Compound & Symmetry & System & Method & Remark & Mean electron mass [m_e] & observed \\
\hline
Mg$_{6}$S$_{4}$SeTe & Cm, No. 8 & - & PBEsol & - & 0.23 & - \\
arsenic(III) selenide (As$_{2}$Se$_{3}$) & C2/m, No. 12 & under an applied pressure of 4.5 GPa & r²SCAN+D3(BJ) & - & 0.20 & As2Se3 (phase not stated) at ambient pressure: electron mass = 0.36 m_e \\
magnesium orthostannate (Mg$_{2}$SnO$_{4}$) & C2/m, No. 12 & - & TPSS & - & 0.29 & - \\
KBaSb & P$\bar{6}$2m, No. 189 & - & r²SCAN & - & 0.26 & - \\
δ-GaSe & P63mc & +3% shear strain between [1-100] and [11-20] & GAM & - & 0.13 & unstrained GaSe (phase not stated): electron mass = 1.6 m_e (along c) \\
manganese diiodide (MnI$_{2}$) & C2/m, No. 12 & - & rVV10 & doubtful & 1.42 & - \\
AgHg$_{2}$InS$_{4}$ & Pmn2$_{1}$, No. 31 & - & r²SCAN & - & 0.06 & - \\
C$_{6}$H$_{4}$ClNO$_{2}$ & P$\bar{1}$, No. 2 & - & r²SCAN+D3(BJ) & - & 1.53 & - \\
HfW$_{2}$S$_{8}$ & P$\bar{3}$m1, No. 164 & - & rev-vdW-DF2 & doubtful & 0.84 & - \\
ordered Hf$_{0.25}$Zr$_{0.75}$O$_{2}$ & P1, No. 1 & - & PBEsol & - & 1.81 & - \\
Pb$_{2}$MgSnTe$_{4}$ & R3m, No. 160 & - & PBEsol & - & 0.15 & - \\
AuAlSiSe$_{4}$ & I$\bar{4}$, No. 82 & - & r²SCAN & - & 0.19 & - \\
SeOCl2 & Pca21 & - & rev-vdW-DF2 & - & 1.45 & - \\
BaZrS$_{4}$ & C2/c, No. 15 & - & HSE06 & - & 1.72 & - \\
AgVI$_{4}$ & C2, No. 5 & - & PBEsol & doubtful & 2.12 & - \\
15R-carborundum & - & +1.6% uniaxial deformation along [1$\bar{1}$00], cell otherwise fixed & GFN1-xTB (tight binding) & - & 0.56 & unstrained SiC (15R, R3m): electron mass = 1 m_e \\
Mg4ZnSSe4 & P1 & -2% uniaxial strain along [001] & r²SCAN & - & 0.21 & - \\
KNaZnCdSbAs & P3m1 & - & mTASK & - & 0.09 & - \\
CsRbAgP & P2$_{1}$/m, No. 11 & - & rSCAN & doubtful & 0.46 & - \\
MgZn$_{3}$STe$_{3}$ & Amm2, No. 38 & +2% uniaxial deformation along [100], cell otherwise fixed & HSE06 & - & 0.16 & - \\
ordered MgSe$_{0.125}$Te$_{0.875}$ & R3m, No. 160 & - & PBEsol & - & 0.23 & - \\
xenon (Xe) & Im$\bar{3}$m, No. 229 & - & rVV10 & - & 0.36 & - \\
IrN2 & P21/c & +1% uniaxial strain along [010] & MS1 & - & 1.48 & - \\
C$_{3}$H$_{5}$AuClN & P2$_{1}$/m, No. 11 & - & HSE06+D3(BJ) & doubtful & 2.34 & - \\